DFT results

crystal & case & theory & remark & quadrupole coupling C_Q of ⁷¹Ga [MHz] \\
\hline
amorphous InGaZnO4 of low density (5.24 g/cm³) & Ga atom (bonded to 4 O at 1.82 to 1.85 Å), defect-free, quenched sample 1 & HSE06 on r2SCAN geometries & such values missed their lab check; a learned potential made the glass & 12.4 \\